Simulation summary

Calculations on HfTa5N6 (P-6m2) (on the lattice of HfZr5N6) with r2SCAN+SOC yield a density of states within about 0.4 eV of the Fermi level of 0.281 states/eV per atom.
Calculations on ordered GaAlTe$_{2.5}$S$_{0.5}$ (Cm, no. 8) with HSE06+D3(BJ) (remark: doubtful: this method may have relaxed the cell to another structure than the given one) yield a formation energy of -0.50 eV/atom.
Calculations on Cs2Hg3Hf2S8 (P-1) with MACE-MPA-0 (machine-learned potential) yield a lowest optical phonon at the zone centre (negative if imaginary) of 19.06 cm⁻¹.
Calculations on NaRb$_{2}$TlBr$_{6}$ (R-3, no. 148) with r2SCAN+rVV10 (remark: doubtful) yield a hole mass (harmonic mean over directions) of 1.488 m_e.
With DFT-r2SCAN, we obtain for PbSnSeTe (P2$_{1}$/m, no. 11) a formation energy of -0.46 eV/atom.
Calculations on Zr$_{2}$FeAl$_{3}$ (R-3m, no. 166) with AM05 yield a magnetic moment of 0.27 μB/atom.
Calculations on AgAl (Cmme, no. 67) with WC (remark: doubtful) yield a density of states within about 0.2 eV of the Fermi level of 0.270 states/eV per atom.
Calculations on SrAlN (P4/nmm) with DFT-PBEsol (remark: without LO-TO splitting) yield a highest zone-center phonon of 777 cm-1.
Calculations on SrPdAuAg (I-4m2, no. 119) (same cell size and shape as CaPdAuAg) with r2SCAN+SOC yield a density of states within about 0.2 eV of the Fermi level of 0.228 states/eV per atom and a mean Fermi velocity of 8.745 10⁵ m/s.
With r2SCAN+SOC, we obtain for IrPtAl2 (Cmme) a formation energy of -0.88 eV/atom.
Calculations on MgPb3SnS5 (R3m) (-2.4% uniaxial strain along [0001]) with DFT-r2SCAN yield a lowest optical phonon at the zone centre (negative if imaginary) of 31.27 cm⁻¹.
With DFT-HSE06, we obtain for ordered ZnS$_{0.6}$Te$_{0.4}$ (C2, no. 5) ([010] axis strained by +3%, remaining dimensions unchanged) (remark: without LO-TO splitting) a highest zone-center phonon of 291 cm-1.
With DFT-PBEsol, we obtain for NbSb$_{4}$ (C2/c, no. 15) (remark: without LO-TO splitting) a highest zone-center phonon of 233 cm-1.
With DFT-r2SCAN, we obtain for LaNiPdAs$_{2}$ (I-4m2, no. 119) (under biaxial strain of +1.5% in the (110) plane, other dimensions fixed) a lowest optical phonon at the zone centre (negative if imaginary) of -39.84 cm⁻¹.
With DFT-HSE06, we obtain for ordered Cd$_{0.25}$Zn$_{0.75}$Te (Pmm2, no. 25) a highest zone-centre vibration of the computed cell of 182.1 cm⁻¹.
With DFT-PBEsol, we obtain for LiZrRuSb (F-43m, no. 216) a hole mass (harmonic mean over directions) of 0.654 m_e, a shear modulus (Hill average) of 74.49 GPa, a Young's modulus (Hill average) of 191.3 GPa, an elastic constant C11 of 218.5 GPa and an elastic constant C12 of 112.2 GPa.
Calculations on ordered Ba$_{0.5}$Sr$_{0.5}$Ta$_{2}$O$_{6}$ (P2/m, no. 10) with HISS yield an electron effective mass of 1.48 m_e.
With DFT-PBEsol, we obtain for Ba$_{2}$Au$_{3}$Ga (Pmm2, no. 25) a density of 9.595 g/cm³, a mean distance to the nearest neighbour of 2.879 Å, a lattice constant a of 4.291 Å, a lattice constant b of 4.661 Å, a lattice constant c of 8.093 Å and a mean distance from the Ga site to its 3 nearest neighbours of 2.583 Å.
Calculations on In$_{2}$GaN$_{3}$ (P3m1, no. 156) with DFT-PBEsol (remark: without LO-TO splitting) yield a highest zone-center phonon of 673 cm-1.
With DFT-PBEsol, we obtain for NbRuCu$_{4}$ (F-43m, no. 216) a lowest optical phonon at the zone centre (negative if imaginary) of 108.5 cm⁻¹, an electron-phonon coupling constant λ of 0.222 and an electrons' mean free path at 300 K of 7.158 nm.
With HISS, we obtain for MgSr2Zn (Fm-3m) (on the lattice of MgLa2Zn) a density of states within about 0.2 eV of the Fermi level of 0.604 states/eV per atom and a mean Fermi velocity of 5.724 10⁵ m/s.
With PET-MAD-S 1.6 (machine-learned potential), we obtain for Li$_{2}$CsCl$_{3}$ (Immm, no. 71) (same cell size and shape as Li$_{2}$TlCl$_{3}$) a lowest optical phonon at the zone centre (negative if imaginary) of 18.62 cm⁻¹.
With PBEsol+DMFT, we obtain for Cs2BaMnBr6 (P-3m1) (on the lattice of Cs2SrMnBr6) a largest lasting moment of a d shell in the paramagnet of 4.872 μB and a largest instantaneous moment of a d shell of 4.885 μB.
With r2SCAN+rVV10, we obtain for VAu (P4/nmm, no. 129) a magnetic moment of 0.45 μB/atom.